{"formula": "TiPdGe", "sg": "P-62m", "case": "(10-10) surface, 3.8 Å film", "xc": "vdW-DF-cx", "remark": "doubtful: it includes the strain energy of another functional's geometry", "γ_surf [J/m²]": 1.98}
{"formula": "AuInSn (001) surface", "sg": "C2/m", "case": "11.6 Å film", "xc": "DFT (r2SCAN)", "γ_surf [J/m²]": 0.42}
{"formula": "L11 PtCu (10-10) surface", "sg": "R-3m", "case": "4.7 Å film", "xc": "DFT (r2SCAN)", "remark": "doubtful: it includes the strain energy of another functional's geometry", "γ_surf [J/m²]": 1.98}
{"formula": "GaAlNP", "sg": "P3m1", "case": "(11-20) surface, 3.5 Å film", "xc": "DFT (PBEsol)", "γ_surf [J/m²]": 0.47}
{"formula": "hexagonal close-packed Ti (11-20) surface", "case": "8.8 Å film", "lab value": "Ti (P63/mmc): mean surface energy = 1.7 J/m²", "xc": "WC", "remark": "doubtful: it includes the strain energy of another functional's geometry", "γ_surf [J/m²]": 2.06}
{"formula": "B2 NiMn (110) surface", "case": "6.1 Å film", "xc": "DFT (PBEsol)", "γ_surf [J/m²]": 2.07}
{"formula": "NbTaC2", "sg": "P4/mmm", "case": "(110) surface, 8.9 Å film", "xc": "DFT (PBE)", "γ_surf [J/m²]": 1.57}
{"formula": "Ta2O5 (010) surface", "sg": "Pmmn", "case": "19.7 Å film", "xc": "DFT (PBE)", "γ_surf [J/m²]": 0.60}
{"formula": "Hf3Ge2 (100) surface", "sg": "P4/mbm", "case": "14.2 Å film", "xc": "PET-OMat-S (machine-learned potential)", "γ_surf [J/m²]": 2.08}
{"formula": "CaAl2Si2-type BaCd2As2 (10-11) surface", "sg": "P-3m1", "case": "13.9 Å film", "xc": "r²SCAN+D3(BJ)-ATM", "γ_surf [J/m²]": 0.85}
{"formula": "TiNbO4", "sg": "Cmmm", "case": "(100) surface, 6.6 Å film", "xc": "DFT-LDA", "γ_surf [J/m²]": 0.84}
{"formula": "WVO4 (010) surface", "sg": "Cmmm", "case": "10.3 Å film", "xc": "DFT (PBE)", "γ_surf [J/m²]": 0.75}
{"formula": "Rh2CoNi2Al5 (100) surface", "sg": "C2/m", "case": "11.7 Å film", "xc": "PW91", "remark": "doubtful: it includes the strain energy of another functional's geometry", "γ_surf [J/m²]": 1.88}
{"formula": "SiO2 (010) surface", "sg": "Pna2_1", "case": "14.1 Å film", "lab value": "SiO2 (phase not stated): mean surface energy = 0.307 J/m² (silica)", "xc": "DFT (PBE)", "remark": "doubtful: it includes the strain energy of another functional's geometry", "γ_surf [J/m²]": 1.92}
{"formula": "Al2CTe (11-20) surface", "sg": "R3m", "case": "9.0 Å film", "xc": "DFT-LDA", "remark": "doubtful: it includes the strain energy of another functional's geometry", "γ_surf [J/m²]": 0.67}
{"formula": "MgCd3S2Te2", "sg": "R3m", "case": "(11-20) surface, 6.5 Å film", "xc": "PET-OMAD-S (machine-learned potential)", "γ_surf [J/m²]": 0.31}